First-principles data

Within PET-OMAD-S (machine-learned potential), the (101) surface of RuRh4Al5 [P4/mmm] (11.7 Å film) is found to have a surface energy of 2.76 J/m². Within r2SCAN+SOC, the (100) surface plane of Ru₂CuAl₃ intermetallic [P4/nmm] (4.2 Å thick layer) is found to have a surface energy of 2.07 J/m². Within HISS+SOC, the (110) surface plane of NbVMo₂ intermetallic [Fm3̄m] (6.6 Å thick layer) (remark: doubtful: it includes the strain energy of another functional's geometry) is found to have a surface energy of 3.18 J/m². The (112̄0) surface plane of In₃AlSb₄ (indium aluminum antimonide) [P3m1] (9.1 Å thick layer) was studied in DFT-HSE06, where its surface energy equals 0.37 J/m². The (100) surface plane of Na₂InGaSe₄ (sodium indium gallium selenide) [I4̄] (13.4 Å thick layer) was studied in PET-OMat-S (machine-learned potential), where its surface energy equals 0.35 J/m². Within PET-OMat-S (machine-learned potential), the (101̄0) surface plane of MgZrAl intermetallic [P6̄2m] (20.4 Å thick layer) is found to have a surface energy of 1.40 J/m². Experiment gives CdO (Fm-3m) a mean surface energy of 0.5 J/m² (rough surface enthalpy from heat of dissolution of powder, heat of solution calorimetry). The (0001) surface plane of CdO (cadmium oxide) [P6₃/mmc] (9.5 Å thick layer) was studied in DFT (LDA) (remark: doubtful: it includes the strain energy of another functional's geometry), where its surface energy equals 0.88 J/m². The (101̄0) surface plane of MnCoGe (manganese cobalt germanide) [P6̄2m] (5.3 Å thick layer) was studied in DFT-PBEsol, where its surface energy equals 2.26 J/m². The (0001) surface plane of Ag₂Al₃ intermetallic [R3̄m] (10.8 Å thick layer) was studied in DFT-PBEsol, where its surface energy equals 1.19 J/m². The (101) surface plane of Nb₄AlB (niobium aluminum boride) [P4/mcc] (7.7 Å thick layer) was studied in WC (remark: doubtful: it includes the strain energy of another functional's geometry), where its surface energy equals 2.80 J/m². The (100) surface plane of Ni₃B (nickel boride) [I4̄] (8.3 Å thick layer) was studied in DFT-PBEsol, where its surface energy equals 2.63 J/m². The (110) surface plane of Zr₂Pt₂AlBi intermetallic [I4̄2d] (4.5 Å thick layer) was studied in optB88-vdW (remark: doubtful: it includes the strain energy of another functional's geometry), where its surface energy equals 1.68 J/m².